DFT results

| Crystal | Symmetry | Functional | Bulk modulus K [GPa] |
|---|---|---|---|
| Al3P2As | P3m1 | r²SCAN | 85 |
| zirconium hafnium nitride (Zr3Hf3N8) | R-3m | PET-OMat-S (machine-learned potential) | 200 |